rev-vdW-DF2//r2SCAN+rVV10 gives the etch step (*Ge)(*Si)GeF2 + HF(g) → (*Si)GeF3 + *GeH (HF breaking the Ge-Ge back bond; once the site has reacted with 1 HF) on H/Si0.5Ge0.5(100)-(2×1) at a coverage of one H on each dimer atom (at the Ge that starts bonded to F at 1.75, F at 1.77, Si at 2.39 and Ge at 2.43 Å, whose 2.43 Å bond breaks, 1.22 nm² cell) (remark: r2SCAN+rVV10 missed its lab check on barriers; one random arrangement of the alloy) an activation barrier (from the adsorbed state) of 1.88 eV, a transition-state energy (relative to the separated reactants) of 1.45 eV and a reverse barrier of 1.38 eV.

harmonic transition-state theory on rev-vdW-DF2 gives decomposition of AlH3(N(CH3)3)* into AlH2(N(CH3)3)* and H* on Ir(111) with a preadsorbed Cl layer of 6.8 nm⁻² (1.03 nm² cell) (remark: this method missed its lab check on clean surfaces' barriers; an adsorbed state may be short-lived; it may split as it lands; the saddle has no imaginary mode on a rigid slab; may be too fast, as any rise to the separated fragments isn't counted) a log10 of the forward rate constant in s⁻¹ (200 °C) of 10.4, a log10 of the forward rate constant in s⁻¹ (300 °C) of 10.7 and a log10 of the forward rate constant in s⁻¹ (400 °C) of 11.0.

RPBE//rev-vdW-DF2 predicts that SiH2CH3* → CH3* + SiH2* on the Mo/Si-terminated tetragonal MoSi2(110) surface has an activation barrier from the adsorbed reactant of 1.23 eV.

HISS gives N on O's site in HfO2 [Pca21] (on the O site with 3 Hf neighbours at a mean 2.10 Å, net spin 0 μB at charge +1 and 1 μB at charge 0) (remark: a lower electronic state was found; one vibration describes it poorly; such values missed their lab check) a Huang Rhys factor (charge +1, from the geometry of charge 0) of 38, an effective phonon energy (charge +1, along the +1/0 configuration coordinate) of 62 meV, a Huang Rhys factor (charge 0, from the geometry of charge +1) of 120 and an effective phonon energy (charge 0, along the +1/0 configuration coordinate) of 39 meV.

DFT-HSE06 gives Se on O's site in wurtzite ZnO [P63mc] (net spin 0 μB at charge +2 and 1 μB at charge +1) (remark: from an extrapolated curve; such values missed their lab check) a relaxation energy (charge +2, from the geometry of charge +1) of 1.27 eV and a relaxation energy (charge +1, from the geometry of charge +2) of 2.40 eV.

rev-vdW-DF2 gives RuCl2 adsorbed on RuAl(110) exposing both Al and Ru atoms a shortest bond from adsorbate Ru to surface Ru of 2.31 Å, a shortest bond from adsorbate Ru to surface Al of 2.41 Å, a shortest bond from adsorbate Cl to surface Ru of 2.45 Å, a shortest bond from adsorbate Cl to surface Al of 2.84 Å and a longest Ru-Cl bond length within the adsorbate of 2.34 Å.

DFT-r2SCAN gives an H atom (of a hydroxyl; nearest O at 0.984 and 1.92 Å; its O has Ga at 1.95 Å (which has 4 O), Zn at 2.23 Å (5 O), In at 2.42 Å (5 O)) at an O vacancy holding two H (charge +2; as one H on metal and a hydroxyl; the missing O was bonded to 1 In, 1 Ga and 1 Zn; nearest metals Ga at 2.0 Å, In at 2.2 Å, Zn at 2.2 Å, Ga at 3.2 Å and Ga at 3.8 Å) in amorphous InGaZnO_x (In/Ga/Zn molar ratio 1/4/1) (remark: such values missed their lab check, which had only other elements; a learned potential made the glass) a quadrupole coupling C_Q of ²H of 0.236 MHz and a field-gradient asymmetry η of 0.04.

DFT-r2SCAN gives Ir on Ge's site in rutile GeO2 [P42/mnm] (charge -1, atom: O with 2 Ge at 1.84 to 1.85 Å and 1 Ir at 2.01 Å, 2.0 Å from the defect) a Bader charge of O (ground state) of -1.21 e and a change in the Bader charge of O (from the perfect crystal) of 0.08 e.

LAK ΔSCF on r2SCAN geometries predicts that a Zn atom (with a share of the trapped electrons; neighbours O at 1.98, 2.04 and 2.07 Å; nearest metal Zn at 2.60 Å; 1.57 Å from the defect) at an O vacancy (charge 0; the missing O was bonded to 4 Zn; nearest metals Zn at 1.6 Å, Zn at 1.9 Å, Zn at 1.9 Å, Zn at 3.0 Å and In at 3.6 Å) in amorphous InGaZnO_x (In/Ga/Zn molar ratio 1/1/4) (remark: not checked against measurements; a learned potential made the glass) has a core-level Zn 2p binding-energy shift (relative to its element's mean in the defect-free film) of -0.14 eV.

RPBE gives 5-atom Sb nucleus on a Rh(111) substrate (lowest form found, unreacted with the surface) (remark: the same calculation in r2SCAN+rVV10 missed its lab check) a binding energy per atom against isolated adatoms (positive if bound) of -0.08 eV, an energy to detach one atom as an isolated adatom of -0.18 eV, a binding energy per atom against free atoms (positive if bound) of 3.90 eV and an energy to split into adsorbed clusters of 3 and 2 atoms of -0.32 eV.

r2SCAN+rVV10 predicts that an adsorbed chlorine atom on freestanding single-layer MoS2 (2H phase) under a biaxial tensile strain of 4% (remark: not checked against measurements) has a formation energy when neutral (from Cl2 gas) of 0.43 eV.

DFT-PBEsol predicts that Mg- and Mo-codoped o-HfO2 (Pca2₁), Mg at 6.25% and Mo at 6.25% of the cation sublattice (stress-free, one quasi-random Hf28Mg2Mo2O64 cell, single domain, axis 1 the long one and 3 along the polarization as counted from fluorite) (remark: not checked against measurements) has an elastic constant C11 of 333 GPa, an elastic constant C22 of 369 GPa, an elastic constant C33 of 365 GPa, an elastic constant C23 of 120 GPa, an elastic constant C13 of 96 GPa and an elastic constant C12 of 127 GPa.

DFT-r2SCAN gives Ir on Mg's site in MgZnO2 [Pmc21] (an ordered alloy) a distance from the Ir atom to its nearest neighbour, O (charge +3) of 1.87 Å, a displacement of the Ir atom from the lattice site (charge +3) of 0.37 Å, a distance from the Ir atom to its nearest neighbour, O (charge +2) of 1.96 Å, a displacement of the Ir atom from the lattice site (charge +2) of 0.41 Å, a distance from the Ir atom to its nearest neighbour, O (charge +1) of 2.03 Å and a displacement of the Ir atom from the lattice site (charge +1) of 0.42 Å.

r2SCAN+rVV10 gives a polar Pca2_1 HfO2(001) slab between the N faces of two TiN(111) electrodes shorted together (8 cation planes thick, rock-salt TiN strained to fit the film, abrupt single-domain model, polarization counted from cubic fluorite) (remark: the same calculation in HSE06 missed its lab check; an electrode reconstructed) an electron barrier (interface that the polarization points away from) of 2.91 eV, an electron barrier (interface that the polarization points toward) of 4.81 eV, a hole barrier (interface that the polarization points away from) of 2.16 eV and a hole barrier (interface that the polarization points toward) of 0.27 eV.

RPBE//r2SCAN+rVV10 gives the etch step (*Si)2(*SiH)Si(OH) + HBr(g) → (*Si)2SiBr(OH) + *SiH2 (HBr breaking the Si-Si dimer bond) on Si(100) 2×1 with each dimer OH-capped on one atom and H-capped on the other, the OH-capped atoms all on the same side of the row (1.18 nm² cell) (remark: not checked against measurements; a proton is already shared or passed in the adsorbed state; the surface is metastable, as it has a lower form) an adsorption energy before reaction (negative if bound) of -0.08 eV.

r2SCAN+rVV10 predicts that diamond(111), with one H on each top C atom, after replacing 4.6 H per nm² by F (0.88 nm² cell) has a number of broken back bonds in the cell of 0.

DFT-r2SCAN gives Mo substituting for Cd (Mo_Cd) in cadmium telluride (net spin 3 μB at charge +1 and 4 μB at charge 0) (remark: such values missed their lab check) an emission width at 0 K (hole capture at charge 0) of 0.12 eV.

r2SCAN+rVV10 predicts that the ligand transfer O* + Hacac → O-H* + acac*, which hands acac to a top La atom (originally bonded to 6 O) on clean (0001)-oriented surface of La2O3 in the hexagonal phase (1.20 nm² cell) (remark: not checked against measurements) has an adsorption energy before reaction (negative if bound) of -1.09 eV and a reaction energy (from the separated reactants to the product) of -1.85 eV.

LAK on r2SCAN geometries gives cubic BN (F-43m) with C/(C+B) = 3.12% (2.7×10²¹ cm⁻³) (periodic array of neutral dopants, at the undoped r2SCAN lattice, site symmetry 3m, no spin-orbit coupling) (remark: not checked against measurements; the valence band edge is ill-defined) a mean energy of the minority-spin C p level in the conduction band (above the valence band edge) of 5.73 eV, a bottom of the minority-spin C p level in the conduction band (above the valence band edge) of 5.09 eV, a top of the minority-spin C p level in the conduction band (above the valence band edge) of 5.97 eV, a filling of the minority-spin C p level in the conduction band of 0.0 % and a share on C of the minority-spin C p level in the conduction band of 42 %.

PBEsol ΔSCF on HSE06 geometries predicts that an In atom (bonded to 6 O at 2.09 to 2.41 Å; 3.0 Å from the defect's centre; 2.0 Å into the amorphous InGa3Zn2O8 from the interface) at a Ga vacancy with added H (charge -2; 3.0 Å into the amorphous InGa3Zn2O8 from the interface) in a stack of bilayer of a-HfO2 on top of a-InGa3Zn2O8 (remark: atoms' shifts narrowly missed their lab check; one small model of the interface; includes a wider rearrangement of the stack; an unsure alignment) has a core-level In 3d binding-energy shift (relative to the same atom without the defect) of -0.38 eV, an initial-state part of the In 3d shift (relative to the same atom without the defect) of -0.38 eV and a final-state (screening) part of the In 3d shift (relative to the same atom without the defect) of 0.00 eV.

DFT-r2SCAN gives a near-interface V_O–S complex for SiO2 on Si0.75Ge0.25(001) pseudomorphically strained to Si (0.3 Å into the Si0.75Ge0.25 from interface 1) (remark: one site in one model; not checked against measurements) a binding energy (positive if bound) relative to a free S atom (charge 0 before and after) of 4.89 eV, a binding energy (positive if bound) relative to a free S atom (Fermi level at the VBM of Si0.75Ge0.25) of 4.89 eV, a binding energy (positive if bound) relative to a free S atom (Fermi level at mid-gap of Si0.75Ge0.25) of 4.89 eV and a binding energy (positive if bound) relative to a free S atom (Fermi level at the CBM of Si0.75Ge0.25) of 4.89 eV.

PBEsol ΔSCF on r2SCAN+rVV10 geometries gives a C atom (bonded to 3 H and N; one of 6 alike) of intact adsorbed As(NMe2)3 on bare Cu(111) (coverage 1.14 per nm²) (remark: not checked against measurements; the hole is probably overscreened in this small cell) a core-level C 1s binding-energy shift (relative to C bonded to 3 H and N in gaseous As(NMe2)3, after adding the adsorbate-free surface's work function) of -0.35 eV.

DFT-HSE06 predicts that the S-for-N substitution at a threefold N bonded to three Ga, close to the interface between SiO2 and the polar faces of GaN (1.1 Å into the GaN from interface 2, the N face, (000-1), of GaN against SiO2) (remark: one site in one model) has a net spin moment (charge state +1) of 1 μB, a length of the S atom's shortest bond, to Ga (charge state +1) of 2.241 Å, an intrinsic atomic orbital (IAO) charge of the S atom (charge state +1) of -0.01 e and a largest Hirshfeld spin of one atom, on O (charge state +1) of 0.59 μB.

rev-vdW-DF2//r2SCAN+rVV10 gives the reaction O-H* + GeCl4 + NMe3 → O-GeCl3* + NMe3·HCl (first ligand exchange) on α-cristobalite SiO2(101) with 4.9 single silanols per nm² (1.63 nm² cell) (remark: r2SCAN+rVV10 missed its lab check on barriers) an activation barrier (from the adsorbed state) of 0.60 eV, a transition-state energy (relative to the separated reactants) of -0.75 eV, a reverse barrier (from an intermediate) of 0.95 eV and an overall barrier (largest rise from any state to a later one, desorption included) of 1.25 eV.